| Compound | Symmetry | Case | Theory | Remark | Density of states within about 0.4 eV of the Fermi energy [states/eV per atom] |
|---|---|---|---|---|---|
| NbWSe4 | P-6m2, hexagonal | neutral selenium vacancy (V_Se) (next to 3 W), periodic cell with 24 atoms | GFN1-xTB (tight binding) | - | 0.584 |
| TaMoS2Te2 | P-6m2 | - | r²SCAN+rVV10 | - | 0.502 |
| orthorhombic OsB2 | Pmmn, orthorhombic | neutral osmium vacancy (V_Os), periodic cell with 24 atoms | PBEsol | - | 0.239 |
| Hf2CSn MAX phase | - | oxygen substituting for carbon (O_C), sublattice concentration 1/8 | PBEsol | - | 0.349 |
| GeSi2C2Sn | P3m1, trigonal | neutral silicon on the tin site (Si_Sn) (site 2 of 2), periodic cell with 36 atoms | r²SCAN | - | 0.101 |
| Li3Au | Fm-3m, cubic | neutral lithium vacancy (V_Li) (next to 8 Li), periodic cell with 32 atoms | LDA | - | 0.325 |
| W3GeSi5 | Fmm2, orthorhombic | neutral silicon vacancy (V_Si) (next to 1 Ge, 4 Si and 5 W), periodic cell with 27 atoms | r²SCAN | - | 0.323 |
| filled skutterudite LaFe4P12 | - | sulfur substituting for phosphorus (S_P), sublattice concentration 1/24 | PBE | doubtful | 0.173 |